Within GGA-PBEsol, the neutral Te vacancy (VTe) in a sheet of GeCrTe3 (30-atom supercell) (remark: doubtful) is found to have a CBM depth below vacuum of 4.98 eV.